Calculated properties

Q: What does r²SCAN+rVV10, calibrated give for AgFeCl5 [P-1] (element: Fe)?
A: The ⁵⁷Fe Mössbauer isomer shift δ is 0.29 mm/s.

Task: estimate the r²SCAN, calibrated result for LiFe(CN2)2 [Pnnm] (element: Fe).
Answer: ⁵⁷Fe Mössbauer isomer shift δ 0.51 mm/s

Task: estimate the r²SCAN, calibrated result for Li₄Fe₃VO₈ [R3̄m, no. 166] (element: Fe).
Answer: ⁵⁷Fe Mössbauer isomer shift δ 0.53 mm/s

Q: What does r²SCAN, calibrated give for rhombohedral iron(III) fluoride (element: Fe)?
A: The ⁵⁷Fe Mössbauer isomer shift δ is 0.59 mm/s.

Task: estimate the r²SCAN, calibrated result for Fe₉O₁₀ [P1̄, no. 2] (element: Fe).
Answer: ⁵⁷Fe Mössbauer isomer shift δ 0.89 mm/s

Q: What does r²SCAN, calibrated give for rhombohedral lanthanum ferrite (element: Fe)?
A: The ⁵⁷Fe Mössbauer isomer shift δ is 0.47 mm/s.